DFT results

SrCeO3 [P3m1], neutral Sr vacancy, 45-atom cell, from the pure elements / SevenNet-l3i5 (machine-learned potential) / formation energy: 7.53 eV
face-centered cubic rhodium metal, (311) slab, 4.6 Å thick / GGA-PBE (remark: doubtful: it includes the strain energy of another functional's geometry) / surface energy: 2.45 J/m²
Y2Se3 [R-3m] / PBE+D3(BJ) / calculated band gap: 1.56 eV
Ag3Au5Zn8 [Pm-3m] / MACE-MPA-0 (machine-learned potential) / energy of mixing from AgZn and AuZn in the Pm-3m structure: -12.16 meV/atom / Poisson's ratio (Hill average): 0.422
pyrite-type ruthenium(IV) oxide, (001) slab, 4.8 Å thick / PET-OMat-S (machine-learned potential) / surface energy: 1.38 J/m²
InAl2Sb2As [P3m1], neutral Sb vacancy (next to 3 Al and 1 In), 24-atom cell / mBJ (remark: doubtful: the moment doesn't fit the electron count, so bands are partly filled on this k-mesh) / net spin moment of the cell: 0.890 μB / largest spin moment on one atom: 0.054 μB
CdI2-type nickel dioxide / r2SCAN+rVV10 / volume: 9.6 Å³ per atom
TiVO4 [Cmmm], (010) slab, 6.6 Å thick / GGA-PBE / ionization potential: 5.28 eV